At the r²SCAN level, IrCu7 (space group Fm-3m, No. 225) shows a density of states within about 0.2 eV of the Fermi level of 0.438 states/eV per atom.
At the HSE06 level, WV2C3 (space group Cm, No. 8) shows a density of states within about 0.2 eV of the Fermi level of 0.368 states/eV per atom.
According to optB88-vdW, BaAu2Sn2 (space group I4/mmm, No. 139) (+1.5% shear strain between [110] and [001]) has a density of states within about 0.2 eV of the Fermi level of 0.480 states/eV per atom, an energy relative to the unstrained cell of 0.432 meV/atom and a shear stress of 0.354 GPa.
At the PBEsol level, NbSi2 (space group Cmcm) shows a density of states within about 0.2 eV of the Fermi level of 0.424 states/eV per atom.
At the PBEsol+SOC level, Fe2Co (space group Fd-3m, No. 227) shows a density of states within about 0.2 eV of the Fermi level of 1.305 states/eV per atom, a largest spin moment on one atom of 1.805 μB and a largest orbital moment on one atom, in size of 0.097 μB.
According to r²SCAN, VNbC2 (space group I4_1/amd, No. 141) has a density of states within about 0.2 eV of the Fermi level of 0.503 states/eV per atom.
At the HISS level, Sr2ZnCd3Ge2Si2 (space group C2) shows a density of states within about 0.2 eV of the Fermi level of 0.158 states/eV per atom.
At the r²SCAN level, L12 TaIr3 (space group Pm-3m, No. 221) shows a density of states within about 0.2 eV of the Fermi level of 0.309 states/eV per atom, a mean Fermi velocity of 6.701 10⁵ m/s, a Drude plasma energy (mean over directions) of 5.364 eV and a resistivity times mean free path, ρλ (mean over directions) of 13.86 10⁻¹⁶ Ω m².
According to PBEsol, TiZrCrMo3 (space group R3m, No. 160) has a density of states within about 0.2 eV of the Fermi level of 0.601 states/eV per atom, a shear modulus (Hill average) of 61.40 GPa, a Young's modulus (Hill average) of 167.3 GPa, an elastic constant C11 of 300.4 GPa, an elastic constant C12 of 166.0 GPa and an elastic constant C13 of 154.8 GPa.
According to HSE06, TiZn (space group P4/nmm, No. 129) (remark: doubtful) has a density of states within about 0.2 eV of the Fermi level of 0.667 states/eV per atom and a mean Fermi velocity of 3.333 10⁵ m/s.
According to GAM, C11b Ti2Pd has a density of states within about 0.2 eV of the Fermi level of 0.770 states/eV per atom, a mean Fermi velocity of 3.373 10⁵ m/s, a Drude plasma energy (mean over directions) of 4.114 eV, a Drude plasma energy (in the basal plane) of 4.286 eV, a Drude plasma energy (along c) of 3.745 eV and a resistivity times mean free path, ρλ (mean over directions) of 11.54 10⁻¹⁶ Ω m².
According to vdW-DF-cx, RuCuZn (space group P4/nmm, No. 129) has a density of states within about 0.2 eV of the Fermi level of 0.489 states/eV per atom.
According to r²SCAN, Ti2NiAg (space group P4/mmm, No. 123) has a density of states within about 0.2 eV of the Fermi level of 1.248 states/eV per atom, a mean Fermi velocity of 2.805 10⁵ m/s, a Drude plasma energy (mean over directions) of 5.288 eV, a Drude plasma energy (in the basal plane) of 5.597 eV, a Drude plasma energy (along c) of 4.609 eV and a resistivity times mean free path, ρλ (mean over directions) of 7.045 10⁻¹⁶ Ω m².
According to HSE06, ScZrGe4 (space group F-43m, No. 216) has a density of states within about 0.2 eV of the Fermi level of 0.713 states/eV per atom.
At the r²SCAN+SOC level, CaHfTiPt2 (space group I-4m2, No. 119) shows a density of states within about 0.2 eV of the Fermi level of 0.543 states/eV per atom.
At the HSE06 level, ordered PtCd0.5Zn0.5 (space group P4/mmm, No. 123) shows a density of states within about 0.2 eV of the Fermi level of 0.183 states/eV per atom and a mean Fermi velocity of 13.71 10⁵ m/s.